Calculated properties

With r2SCAN+rVV10, we obtain for La2Cl5 (space group P21/m) a net magnetic moment μ of 0.00 Bohr magnetons per atom. Calculations on Sr2Ca2Zn (space group No. 139) with r²SCAN yield a free-carrier plasma energy without interband screening of 3.57 eV, a lowest of the three principal unscreened plasma energies of 3.45 eV, a lowest plasmon energy of 8.76 eV, a −ε1/ε2 at 633 nm of 1.9, a solar-weighted absorptance of an optically thick sample of 30 % and a daylight transmission at 10 nm thickness of 64 %. With r²SCAN, we obtain for LaAu2Sn2 (space group No. 129) an interband contribution to ε2 at 3 eV of 13 and an interband contribution to ε2 at 5 eV of 6.9. With r2SCAN+rVV10, we obtain for CsGaI4 (space group No. 82) a per-atom electron population of the occupied Cs(5p) states of 6.0, an occupied Cs 5p band center relative to the valence band maximum of -7.35 eV, a per-atom electron population of the occupied Ga(4s) states of 1.1, an occupied Ga 4s band center relative to the valence band maximum of -6.66 eV, a per-atom electron population of the occupied Ga(4p) states of 1.8 and a per-atom electron population of the occupied I(5p) states of 5.3.